| Compound | Case | Method | Remark | Energy relative to the polar orthorhombic Pca2_1 phase [meV per formula unit] |
|---|---|---|---|---|
| Si-substituted Hf$_{0.5}$Zr$_{0.5}$O$_2$ (monoclinic, P21/c) with a Si cation fraction of 3.12% | σ = 0, single SQS configuration, Zr$_{16}$Hf$_{15}$SiO$_{64}$ | DFT-PBEsol | not checked against measurements | -53.5 |
| tetragonal (P42/nmc) Hf$_{0.5}$Zr$_{0.5}$O$_2$ co-doped with Gd on 3.12% and Sc on 3.12% of the cation sites, with compensating vacancies on 1.56% of the O sites | σ = 0, single SQS configuration, Hf$_{15}$Zr$_{15}$GdScO$_{63}$ | DFT (LDA) | the same calculation in r2SCAN+rVV10 missed its lab check | 6.5 |
| Hf$_{0.5}$Zr$_{0.5}$O$_2$:La,Ga (P21/c monoclinic), La on 6.25% and Ga on 6.25% of cation sites, compensating vacancies on 3.12% of O sites | σ = 0, single SQS configuration, Hf$_{14}$Zr$_{14}$La$_2$Ga$_2$O$_{62}$ | r2SCAN+rVV10 | not checked against measurements | -14.9 |
| tetragonal (P42/nmc) Hf0.25Zr0.75O2 with uncompensated vacancies on 4.69% of the O sites | stress-free, one quasi-random Zr24Hf8O61 cell | DFT (LDA) | the same calculation in r2SCAN+rVV10 missed its lab check | 14.8 |
| Er-doped m-ZrO$_2$ (P21/c), 6.25 cat% Er, with 1.56% compensating O vacancies | σ = 0, single SQS configuration, Zr$_{30}$Er$_2$O$_{63}$ | HSE06 on r2SCAN+rVV10 geometries | not checked against measurements | -57.5 |
| HfO$_2$ in the orthorhombic Pbcn structure with 6.25% La and 3.12% Mo substitution on the cation sublattice | σ = 0, single SQS configuration, Hf$_{29}$La$_2$MoO$_{64}$ | DFT-r2SCAN | not checked against measurements | 15.2 |
| Al/Nb-codoped HfO$_2$ in the antipolar Pbca phase, 12.5 cation% Al and 12.5 cation% Nb | σ = 0, single SQS configuration, Hf$_{24}$Al$_4$Nb$_4$O$_{64}$ | HSE06 on r2SCAN+rVV10 geometries | not checked against measurements | 39.4 |
| Ti-doped tetragonal Hf$_{0.5}$Zr$_{0.5}$O$_2$ (P42/nmc) with 6.25% of the cation sites substituted | σ = 0, single SQS configuration, Hf$_{15}$Zr$_{15}$Ti$_2$O$_{64}$ | DFT (LDA) | the same calculation in r2SCAN+rVV10 missed its lab check | 34.5 |
| tetragonal (P42/nmc) Hf0.5Zr0.5O2 with In on 12.5% of the cation sites and Ta on 12.5% of the cation sites | stress-free, one quasi-random Hf12Zr12In4Ta4O64 cell | DFT (LDA) | the same calculation in r2SCAN+rVV10 missed its lab check | 37.9 |
| monoclinic (P21/c) HfO2 with Gd on 3.12% of the cation sites and Ta on 3.12% of the cation sites | stress-free, one quasi-random Hf30GdTaO64 cell | DFT-PBEsol | not checked against measurements | -56.1 |
| Lu/Nb-codoped HfO$_2$ in the antipolar Pbca phase, 12.5 cation% Lu and 12.5 cation% Nb | σ = 0, single SQS configuration, Hf$_{24}$Lu$_4$Nb$_4$O$_{64}$ | DFT-PBEsol | not checked against measurements | -14.2 |
| tetragonal P42/nmc HfO$_2$ with Yb substituting 6.25% of the cation sites and charge-compensating vacancies on 1.56% of the O sites | σ = 0, single SQS configuration, Hf$_{30}$Yb$_2$O$_{63}$ | HSE06 on r2SCAN+rVV10 geometries | the same calculation in r2SCAN+rVV10 missed its lab check | 41.4 |
| monoclinic (P21/c) HfO2 with Gd on 6.25% of the cation sites and Nb on 6.25% of the cation sites | stress-free, one quasi-random Hf28Gd2Nb2O64 cell | HSE06 on r2SCAN+rVV10 geometries | not checked against measurements | -57.7 |
| magnesium-doped Hf$_{0.5}$Zr$_{0.5}$O$_2$, antipolar orthorhombic phase (Pbca), 3.12% of cation sites doped, 1.56% of oxygen sites vacant as compensation | σ = 0, single SQS configuration, Zr$_{16}$Hf$_{15}$MgO$_{63}$ | DFT (LDA) | not checked against measurements | -12.5 |
| monoclinic HfO$_2$, space group P21/c, with Al on 6.25% and Nb on 6.25% of cation sites | σ = 0, single SQS configuration, Hf$_{28}$Al$_2$Nb$_2$O$_{64}$ | DFT (LDA) | not checked against measurements | -50.7 |
| Hf$_{0.5}$Zr$_{0.5}$O$_2$:Gd,Sc (P21/c monoclinic), Gd on 6.25% and Sc on 6.25% of cation sites, compensating vacancies on 3.12% of O sites | σ = 0, single SQS configuration, Hf$_{14}$Zr$_{14}$Gd$_2$Sc$_2$O$_{62}$ | HSE06 on r2SCAN+rVV10 geometries | not checked against measurements; the polar phase is strongly distorted | -45.5 |